MgRuGa2 (space group P21/c) by DFT (r2SCAN) → a 5.267 Å, b 7.414 Å, lattice constant c 8.313 Å, ρ 6.691 g/cm^3, average nearest-neighbor distance 2.559 Å, β angle of the conventional unit cell 125.9 °
barium molybdenum oxide Ba3MoO6 (space group R-3) by DFT (r2SCAN) → a 10.30 Å, lattice constant c 12.00 Å, ρ 5.452 g/cm^3, average nearest-neighbor distance 2.149 Å, avg. distance from Mo to its 6 NNs 1.943 Å
Ru-Co compound Ru5Co7 (space group P3m1) by DFT (PBEsol) → a 2.599 Å, lattice constant c 24.13 Å
Sc-Ti-Al compound Sc12TiAl3 (space group P4/mmm) by DFT (r2SCAN) → a 4.427 Å, lattice constant c 17.93 Å
manganese rhodium antimonide Mn2Rh3Sb (space group P-3m1), vanadium replacing Mn, 1 of 12 replaced by DFT (PBEsol) → a 4.341 Å, lattice constant c 5.365 Å, avg. dopant–NN distance (14 neighbors) 2.824 Å, volume change per atom 0.119 %
barium scandium bismuth oxide Ba2ScBiO6 (space group R-3) by DFT (PBEsol) → a 5.905 Å, lattice constant c 14.43 Å
copper gallium aluminum telluride Cu2GaAlTe4 (space group I-4), Ge replacing Ga (Ge_Ga), 1 of 4 replaced by DFT (r2SCAN) → a 6.057 Å, lattice constant c 12.04 Å, avg. dopant–NN distance (4 neighbors) 2.760 Å, volume change per atom 0.858 %
K2CaHfSe4 (space group P2/m) by DFT (r2SCAN) → a 7.210 Å, b 4.075 Å, lattice constant c 7.904 Å
Ni-Al compound NiAl5 (space group I4/mcm) by DFT (r2SCAN) → a 6.173 Å, lattice constant c 9.745 Å
niobium vanadium copper germanide NbVCu2Ge4 (space group P4mm) by DFT (r2SCAN) → a 3.637 Å, lattice constant c 8.794 Å
titanium platinum selenide Ti3PtSe6 (space group R-3) by DFT (r2SCAN) → a 6.206 Å, lattice constant c 18.34 Å
manganese nitride Mn3N2 (space group P4/mmm), Zn replacing Mn (Zn_Mn) (5-fold site), 1 of 24 replaced by DFT (r2SCAN) → a 2.963 Å, lattice constant c 12.06 Å, avg. dopant–NN distance (5 neighbors) 2.197 Å, volume change per atom 0.140 %
D022 VAl3 (space group I4/mmm), W replacing Al (W_Al) (site 2 of 2), 16.7% W doping by DFT (r2SCAN) → a 3.828 Å, lattice constant c 8.015 Å, avg. dopant–NN distance (12 neighbors) 2.745 Å, volume change per atom 1.673 %
2H-NbSe2, I replacing Se (I_Se), 1 of 16 replaced by r2SCAN+D3(BJ) → a 3.474 Å, lattice constant c 13.05 Å, avg. dopant–NN distance (3 neighbors) 2.856 Å, volume change per atom 2.147 %
Cu3AsS4 (space group Pmn21), Ti substituting for As, 1 in 4 by DFT (r2SCAN) → a 7.374 Å, b 6.401 Å, lattice constant c 6.152 Å, avg. dopant–NN distance (4 neighbors) 2.289 Å, volume change per atom 0.315 %
TiPdGe (space group P-62m), Nb substituting for Pd, 16.7% Nb by DFT (r2SCAN) → a 6.790 Å, lattice constant c 3.550 Å, avg. dopant–NN distance (4 neighbors) 2.603 Å, volume change per atom 1.236 %